{"formula": "the reaction cyclo[CH(CH2CH3)CH2CH2CH2CH2CH2]* → cyclo[C(CH2CH3)CH2CH2CH2CH2CH2]* + H* on Mo(110)", "xc": "RPBE//rev-vdW-DF2", "remark": "the reactant is unbound in this method, so this means little", "activation barrier from the adsorbed reactant [eV]": 1.47}
{"formula": "reaction Ru(acac)2(CO)2* → Ru(acac)(CO)2* + acac* on Ru(0001) precovered with 1.9 acac per nm²", "case": "1.59 nm² cell, acac: acetylacetonate", "xc": "optB88-vdW//rev-vdW-DF2", "remark": "the same calculation in rev-vdW-DF2 missed its lab check on clean surfaces' barriers; a lower path may have been missed; DFT didn't follow the whole path", "activation barrier from the adsorbed reactant [eV]": 0.91}